Calculated properties

[r2SCAN] triclinic Na6P4O10·4H2O [P-1, No. 2]: G = 21.4 GPa, elastic modulus = 54.7 GPa, Poisson's ratio ν = 0.28, theoretical density = 2.29 g/cm³, bulk modulus = 41.2 GPa, elastic anisotropy (universal index) = 0.34